Computed values

1. Sr3BiN [Pm-3m], temperature: 900, bands: hse06: Boltzmann transport at a constant relaxation time (r²SCAN's bands fitted to HSE06's, with spin-orbit coupling) intrinsic (undoped) thermoelectric power at 900 K 45 uV/K